DFT results

| formula | space group | system | functional | remark | result |
|---|---|---|---|---|---|
| Nb3Al | Pm-3n | free-standing 0.64 nm thick (111) film, 9 atomic layers, both faces Al-terminated, 300 K, current along [1-21] | PBEsol + non-self-consistent spin-orbit coupling on rescaled r²SCAN geometries | not checked against measurements | ballistic conductance per unit width at E − EF = -0.2 eV 3.51 G₀/nm; ballistic conductance per unit width at E − EF = -0.1 eV 3.41 G₀/nm; ballistic conductance per unit width at E − EF = +0.1 eV 2.49 G₀/nm; ballistic conductance per unit width at E − EF = +0.2 eV 2.06 G₀/nm |
| Cu2Al3 | P-3m1 | free-standing 0.78 nm thick (10-10) film, 7 atomic layers, both faces Al-terminated, 300 K, current along [0001] | PBEsol on rescaled r²SCAN geometries | not checked against measurements | ballistic conductance per unit width at E − EF = -0.2 eV 5.08 G₀/nm; ballistic conductance per unit width at E − EF = -0.1 eV 5.13 G₀/nm; ballistic conductance per unit width at E − EF = +0.1 eV 5.27 G₀/nm; ballistic conductance per unit width at E − EF = +0.2 eV 4.91 G₀/nm |
| Al3Os2 | No. 139 | freestanding 0.66 nm (110) film, conduction along [1-10] at 300 K, 3 atomic planes thick | r2SCAN | not checked against measurements | ballistic conductance per unit width at E − EF = -0.2 eV 5.79 G₀/nm; ballistic conductance per unit width at E − EF = -0.1 eV 6.77 G₀/nm; ballistic conductance per unit width at E − EF = +0.1 eV 6.20 G₀/nm; ballistic conductance per unit width at E − EF = +0.2 eV 5.41 G₀/nm |
| Pd2Al3 | P-3m1 | free-standing 1.9 nm thick (10-10) film, 16 atomic layers, both faces Al-terminated, 300 K, current along [0001] | RPBE on rescaled r²SCAN geometries | not checked against measurements | Sharvin conductance per unit width 8.64 G₀/nm; ballistic Landauer conductance per cross-sectional area G/A 0.347 ×10¹⁵ S/m²; ballistic conductance per unit area normalised by its bulk value 0.762; CRTA conductivity divided by the bulk value at identical τ 0.694 |
| Ni2Al3 | P-3m1 | free-standing 0.42 nm thick (10-10) film, 4 atomic layers, both faces Al-terminated, 300 K, current along [0001] | r2SCAN | not checked against measurements; very sensitive to the Fermi level | ballistic conductance per unit width at E − EF = -0.2 eV 0.718 G₀/nm; ballistic conductance per unit width at E − EF = -0.1 eV 0.500 G₀/nm; ballistic conductance per unit width at E − EF = +0.1 eV 1.28 G₀/nm; ballistic conductance per unit width at E − EF = +0.2 eV 1.78 G₀/nm |
| AuAl2 (gold dialuminide) | No. 225 | freestanding 1.73 nm (111) film, 15-atomic-layer slab, both surfaces Al-terminated, unrelaxed spacing of 0.87 Å to the subsurface Au layer, T = 300 K, transport along [1-21] | RPBE on rescaled r²SCAN geometries | not checked against measurements | ballistic conductance per unit width at E − EF = -0.2 eV 13.6 G₀/nm; ballistic conductance per unit width at E − EF = -0.1 eV 14.5 G₀/nm; ballistic conductance per unit width at E − EF = +0.1 eV 14.2 G₀/nm; ballistic conductance per unit width at E − EF = +0.2 eV 13.1 G₀/nm |
| Al3Ru2 | No. 139 | freestanding 2.86 nm (001) film, 20-atomic-layer slab, both surfaces Al-terminated, unrelaxed spacing of 1.26 Å to the subsurface Ru layer, T = 300 K, transport along [010] | PBEsol + non-self-consistent spin-orbit coupling on rescaled r²SCAN geometries | not checked against measurements | ballistic conductance per unit width at E − EF = -0.2 eV 21.7 G₀/nm; ballistic conductance per unit width at E − EF = -0.1 eV 19.5 G₀/nm; ballistic conductance per unit width at E − EF = +0.1 eV 16.9 G₀/nm; ballistic conductance per unit width at E − EF = +0.2 eV 15.9 G₀/nm |
| ZrN | Fm-3m | free-standing 1.13 nm thick (110) film, 7 atomic layers, 300 K, current along [001] | RPBE on rescaled r²SCAN geometries | not checked against measurements | Sharvin conductance per unit width 11.6 G₀/nm; ballistic Landauer conductance per cross-sectional area G/A 0.789 ×10¹⁵ S/m²; ballistic conductance per unit area normalised by its bulk value 0.766; CRTA conductivity divided by the bulk value at identical τ 0.554; majority-spin ballistic conductance fraction G_maj/(G_maj + G_min) 50 % |
| Os (osmium) | No. 194 | freestanding 0.65 nm (0001) film, 3 atomic layers thick, top surface covered by an ordered fluorine overlayer at 7.7 atoms nm⁻², T = 300 K, current ∥ [11-20] | PBEsol + non-self-consistent spin-orbit coupling on rescaled r²SCAN geometries | not checked against measurements | Sharvin conductance per unit width 7.85 G₀/nm; ballistic Landauer conductance per cross-sectional area G/A 0.942 ×10¹⁵ S/m²; ballistic conductance per unit area normalised by its bulk value 0.835; CRTA conductivity divided by the bulk value at identical τ 0.692; ballistic conductance relative to the clean film along the same crystal direction 0.647 |
| Pt2Si (diplatinum silicide) | No. 139 | freestanding 1.29 nm (001) film, 9 atomic layers, Si-terminated on both sides, T = 300 K, transport along [010] | PBEsol + non-self-consistent spin-orbit coupling on rescaled r²SCAN geometries | not checked against measurements | ballistic conductance per unit width at E − EF = -0.2 eV 6.86 G₀/nm; ballistic conductance per unit width at E − EF = -0.1 eV 6.38 G₀/nm; ballistic conductance per unit width at E − EF = +0.1 eV 5.89 G₀/nm; ballistic conductance per unit width at E − EF = +0.2 eV 6.06 G₀/nm |
| W2N | I41/amd | free-standing 0.43 nm thick (100) film, 2 atomic layers, 300 K, current along [010] | PBEsol + non-self-consistent spin-orbit coupling on rescaled r²SCAN geometries | not checked against measurements | Sharvin conductance per unit width 5.18 G₀/nm; ballistic Landauer conductance per cross-sectional area G/A 0.938 ×10¹⁵ S/m²; ballistic conductance per unit area normalised by its bulk value 1.05; CRTA conductivity divided by the bulk value at identical τ 0.983 |
| NbAs (niobium monoarsenide) | No. 109 | freestanding 1.13 nm (112) film, asymmetric slab of 10 atomic layers, ordered F adlayer of 3.2 atoms/nm² on the Nb-terminated top surface, T = 300 K, transport along [11-1] | PBEsol + non-self-consistent spin-orbit coupling on rescaled r²SCAN geometries | not checked against measurements; functionals differ widely on its moments | Sharvin conductance per unit width 2.96 G₀/nm; ballistic Landauer conductance per cross-sectional area G/A 0.204 ×10¹⁵ S/m²; ballistic conductance per unit area normalised by its bulk value 7.13; CRTA conductivity divided by the bulk value at identical τ 4.42 |
| CuAl2 (copper dialuminide) | No. 140 | freestanding 0.8 nm (100) film, [010] transport at 300 K, 8-atomic-layer slab with two Al-terminated surfaces, each cleaved 1.09 Å above the underlying Al layer, top side carrying an ordered H adlayer of 3.5 × 10¹⁴ atoms/cm² | RPBE on rescaled r²SCAN geometries | not checked against measurements | Sharvin conductance per unit width 7.45 G₀/nm; ballistic Landauer conductance per cross-sectional area G/A 0.708 ×10¹⁵ S/m²; ballistic conductance per unit area normalised by its bulk value 0.750; CRTA conductivity divided by the bulk value at identical τ 0.570; ballistic conductance relative to the clean film along the same crystal direction 0.962 |
| Nb (columbium) | No. 229 | freestanding 1.82 nm (111) film, conduction along [10-1] at 300 K, 19 atomic planes thick | r2SCAN | not checked against measurements; magnetic here, unlike the bulk, perhaps spuriously; functionals differ widely on its moments | Sharvin conductance per unit width 14.0 G₀/nm; ballistic Landauer conductance per cross-sectional area G/A 0.595 ×10¹⁵ S/m²; ballistic conductance per unit area normalised by its bulk value 0.322; CRTA conductivity divided by the bulk value at identical τ 0.150; majority-spin ballistic conductance fraction G_maj/(G_maj + G_min) 51 % |
| HfSi2 (hafnium disilicide) | No. 63 | freestanding 0.83 nm (110) film, 14 atomic layers, symmetric Si termination, as-cut d12 = 0.38 Å to the subsurface Si layer, T = 300 K, I ∥ [1-10] | r2SCAN | not checked against measurements | ballistic conductance per unit width at E − EF = -0.2 eV 4.13 G₀/nm; ballistic conductance per unit width at E − EF = -0.1 eV 3.69 G₀/nm; ballistic conductance per unit width at E − EF = +0.1 eV 2.20 G₀/nm; ballistic conductance per unit width at E − EF = +0.2 eV 2.32 G₀/nm |